* melt-quenched amorphous InGaZnO4 (quench rate 270 K/ps), O atom (bonded to 1 In and 2 Ga; 3.89 Å from the defect) at interstitial H (charge +1; as a hydroxyl; nearest metals Ga at 2.4 Å, Zn at 2.6 Å, Ga at 2.6 Å, In at 2.7 Å and In at 2.7 Å): DFT (r2SCAN) (remark: such values missed their lab check; a learned potential made the glass) quadrupole coupling C_Q of ¹⁷O 5.27 MHz, field-gradient asymmetry η 0.74